Simulation summary

Task: estimate the GGA-PBEsol result for MgZnO2 (R-3m) (-4.5% biaxial strain in the (0001) plane).
Answer: strain perpendicular to the (0001) plane 2.859 %

Task: estimate the GGA-PBE result for Mn3Nb3Li4Te2O16 (Cm) (uniaxial strain ∥ [010]: +2.4%, transverse dimensions constant) (remark: not the ground state).
Answer: net magnetic moment μ 0.5 μB per atom